When a nanosheet of ZnS2C2O6F6 (R-3) (thickness 1 layer) is calculated with DFT (LDA), the hole mass (harmonic mean over directions) is 2.342 m_e.
When Cd2SePo (I-42d) is calculated with DFT-HSE06, the hole mass (harmonic mean over directions) is 0.129 m_e.
We ran r2SCAN+D3(BJ) on digallium pentatelluride (I4/m) and found that its hole mass (harmonic mean over directions) is 0.423 m_e.
We ran DFT-r2SCAN on HMgOF (Pmn21) (remark: doubtful) and found that its hole mass (harmonic mean over directions) is 1.700 m_e.
When the scandium indium aluminum nitride Sc2In2Al3N7 (Cm) is calculated with DFT-PBEsol (remark: doubtful), the hole mass (harmonic mean over directions) is 1.065 m_e.
When BaCaMgMoO6 (F-43m) is calculated with DFT (LDA), the hole mass (harmonic mean over directions) is 1.322 m_e.
We ran mBEEF on CsRbAg6S4 (C2/m) and found that its hole mass (harmonic mean over directions) is 0.711 m_e.
When Ba2YO3F (P4/nmm) is calculated with r2SCAN+D3(BJ), the hole mass (harmonic mean over directions) is 1.208 m_e.
When TeSe3O8 (Pm) is calculated with rev-vdW-DF2, the hole mass (harmonic mean over directions) is 2.052 m_e and the median energy of the optical transitions is 6.098 eV.
When HgZn2Se2Te (P3m1) is calculated with DFT-r2SCAN, the hole mass (harmonic mean over directions) is 0.139 m_e.
When MgAsP (Pna21) is calculated with GLLB-SC (remark: doubtful), the hole mass (harmonic mean over directions) is 1.046 m_e.
We ran r2SCAN+rVV10 on AlInB8P6Sb4 (Pm) and found that its hole mass (harmonic mean over directions) is 0.288 m_e, its median energy of the optical transitions is 5.068 eV and its energy of mixing from InB4P3Sb2 and AlB4P3Sb2 in the R3m structure is -2.643 meV/atom.
When the barium aluminum gallium oxide BaAlGaO4 (P63) is calculated with SOGGA11 (remark: doubtful), the hole mass (harmonic mean over directions) is 4.003 m_e.
We ran DFT (LDA) on the scandium indium nitride Sc2In3N5 (R3m) and found that its hole mass (harmonic mean over directions) is 0.472 m_e.
We ran OFR2 on a nanosheet of tin platinum oxide SnPtO4 (C2/m) (3L) (remark: doubtful) and found that its hole mass (harmonic mean over directions) is 2.256 m_e.
When TiSnGe2O8 (Immm) is calculated with DFT-PBEsol, the hole mass (harmonic mean over directions) is 1.535 m_e and the energy of mixing from SnGeO4 and TiGeO4 in the Cmmm structure is 17.66 meV/atom.
We ran DFT-PBEsol on the silver zinc gallium selenide AgZn2GaSe4 (Fmm2) and found that its hole mass (harmonic mean over directions) is 0.203 m_e.
When BaAgBiSe3 (P21/m) is calculated with DFT-r2SCAN (remark: doubtful), the hole mass (harmonic mean over directions) is 0.968 m_e.
We ran DFT-PBEsol on ScInN2 (P3m1) and found that its hole mass (harmonic mean over directions) is 0.523 m_e, its shear modulus (Hill average) is 41.83 GPa, its Young's modulus (Hill average) is 113.1 GPa, its elastic constant C11 is 225.4 GPa and its elastic constant C12 is 129.9 GPa.
We ran rVV10 on LaFCl2 (Cmcm) and found that its hole mass (harmonic mean over directions) is 1.057 m_e.
When Cs2H4AsPO8 (C2) is calculated with vdW-DF2 (remark: doubtful), the hole mass (harmonic mean over directions) is 6.551 m_e.
We ran DFT-PBEsol on the francium yttrium oxide FrYO2 (P63/mmc) and found that its hole mass (harmonic mean over directions) is 0.799 m_e, its shear modulus (Hill average) is 42.14 GPa, its Young's modulus (Hill average) is 108.8 GPa, its elastic constant C11 is 191.1 GPa and its elastic constant C12 is 59.23 GPa.
We ran PBEsol+U on the calcium aluminum chromium fluoride Ca2AlCrF10 (P-1) (remark: doubtful) and found that its hole mass (harmonic mean over directions) is 7.001 m_e.
We ran GLLB-SC on CdHgZnS3 (C2) and found that its hole mass (harmonic mean over directions) is 0.751 m_e.
We ran BEEF-vdW on strontium hexafluorogermanate (R-3m) and found that its hole mass (harmonic mean over directions) is 2.986 m_e.
When YAgS2 (C2/m) is calculated with DFT-PBEsol, the hole mass (harmonic mean over directions) is 0.435 m_e, the shear modulus (Hill average) is 22.67 GPa, the Young's modulus (Hill average) is 60.17 GPa, the Poisson's ratio (Hill average) is 0.327 and the longitudinal speed of sound in a polycrystal is 4.256 km/s.
We ran DFT-r2SCAN on GaSiGe2C3N (Pm) and found that its hole mass (harmonic mean over directions) is 0.545 m_e, its shear modulus (Hill average) is 157.5 GPa, its Young's modulus (Hill average) is 374.0 GPa, its energy of mixing from GaSi3C3N and GaGe3C3N in the Pm structure is 18.32 meV/atom, its Poisson's ratio (Hill average) is 0.187 and its Vickers hardness (empirical estimate) is 23.78 GPa.
When a sheet of Sn2PtS4Se2 (Cm) (2 layers) is calculated with rev-vdW-DF2, the hole mass (harmonic mean over directions) is 0.406 m_e.
When Mg6Se2STe3 (P31m) is calculated with DFT-PBEsol (remark: doubtful), the hole mass (harmonic mean over directions) is 0.467 m_e.
When Mg2SiGeO6 (Cm) is calculated with DFT-PBEsol (remark: doubtful), the hole mass (harmonic mean over directions) is 1.456 m_e.
We ran DFT-r2SCAN on Ba3CaTeSe3 (Amm2) and found that its hole mass (harmonic mean over directions) is 0.485 m_e and its energy of mixing from Ba3CaSe4 and Ba3CaTe4 in the Cmmm structure is 8.596 meV/atom.
We ran GLLB-SC on SrMg5Se6 (C2/m) and found that its hole mass (harmonic mean over directions) is 0.463 m_e.